At the DFT-PBE level, the (100) facet of LiNiP [P4/nmm, #129] (5.6 Å film) shows a surface energy γ of 0.88 J/m^2.
According to DFT-PBE, the (10$\bar{1}$0) facet of Mn$_3$Pt [P6$_3$/mmc, #194] (8.9 Å film) (remark: doubtful: it includes the strain energy of another functional's geometry) has a surface energy γ of 2.60 J/m^2.
At the DFT-PBE level, the (11$\bar{2}$0) facet of Ga$_5$PAs$_4$ [R3m, #160] (7.9 Å film) (remark: doubtful: it includes the strain energy of another functional's geometry) shows a surface energy γ of 0.56 J/m^2.
At the DFT-PBEsol level, the (100) facet of hafnium titanate [C2/m, #12] (15.2 Å film) shows a surface energy γ of 1.05 J/m^2.
According to DFT (LDA), the (001) facet of B27 titanium monosilicide (10.0 Å film) (remark: doubtful: it includes the strain energy of another functional's geometry) has a surface energy γ of 2.82 J/m^2.
At the DFT-PBE level, the (001) facet of FeSi-type ruthenium monosilicide [P2$_1$3, #198] (11.8 Å film) shows a surface energy γ of 2.11 J/m^2.
As measured, the (110) surface of GaAs (F-43m) has a surface energy of 0.86 J/m² (zinc-blende, (110) face). According to DFT-PBEsol, the (110) surface of zinc-blende GaAs [F-43m] (16.1 Å film) has a surface energy γ of 0.69 J/m^2.
When SiO2 (quartz, P3121) is measured, the mean surface energy is 0.78 J/m² (powder). According to RPBE, the (0001) facet of α-quartz silicon(IV) oxide [P3$_1$21, #152] (9.2 Å film) (remark: doubtful: it includes the strain energy of another functional's geometry) has a surface energy γ of 2.08 J/m^2.
According to DFT (LDA), the (110) facet of zinc-blende ZnS (3.9 Å film) (remark: doubtful: it includes the strain energy of another functional's geometry) has a surface energy γ of 0.51 J/m^2.
According to EAM (force field), the (010) facet of CoPtNi [Imm2, #44] (5.4 Å film) has a surface energy γ of 2.40 J/m^2.
At the DFT-PBEsol level, the (11$\bar{2}$0) facet of In$_4$AlAs$_5$ [R3m, #160] (4.2 Å film) shows a surface energy γ of 0.48 J/m^2.
According to EAM (force field), the (100) surface of PdAu3 [C2/m] (9.4 Å film) has a surface energy γ of 1.05 J/m^2.